When the Ba-Zr-Cu compound BaZrCu (P4/nmm) is calculated with r2SCAN+SOC, the formation energy is 0.12 eV atom⁻¹.
When the W-Ni compound WNi2 (Immm) is calculated with DFT (PBEsol), the formation energy is -0.11 eV atom⁻¹.
We ran PET-MAD-S 1.6 (machine-learned potential) on CuMgAs (P63mc) and found that its formation energy is -0.39 eV atom⁻¹.
We ran PET-OMAD-S (machine-learned potential) on InGa3Al3N7 (R3m) and found that its formation energy is -0.84 eV atom⁻¹.
When Nb2MoRu (Fm-3m) is calculated with RPA@r2SCAN, the formation energy is -0.27 eV atom⁻¹.
We ran r2SCAN+rVV10 on KRbLaYS4 (P2/m) and found that its formation energy is -2.24 eV atom⁻¹.
When the barium iron sulfide Ba3Fe2S6 (I4/mmm) is calculated with PET-OMat-S (machine-learned potential) (remark: not the ground state), the formation energy is -1.26 eV atom⁻¹.
When the Ba-Al-Sn compound Ba2Al7Sn (P-4m2) is calculated with AM05, the formation energy is -0.25 eV atom⁻¹.
When Ca2PtPd (Fm-3m) is calculated with DFT (PBEsol), the formation energy is -0.72 eV atom⁻¹.
When the V-Fe compound VFe3 (I4/mmm) is calculated with MACE-MPA-0 (machine-learned potential), the formation energy is -0.03 eV atom⁻¹.
When the Lu-Zr-Rh compound Lu2ZrRh (P4/mmm) is calculated with PET-OMat-S (machine-learned potential), the formation energy is -0.44 eV atom⁻¹.
When NaGeSb (R3m) is calculated with DFT (LDA), the formation energy is -0.19 eV atom⁻¹.